DFT results

[r2SCAN on HSE06 geometries] wurtzite AlN in P63mc, Ca on Al's site next to Mg on Al's site, charge -1, spin 1/2, about Cs symmetry: total spin population on the Al atoms = 0.00 electrons, total spin population on the Ca atoms = 0.05 electrons, total spin population on the Mg atoms = 0.00 electrons, total spin population on the N atoms = 0.96 electrons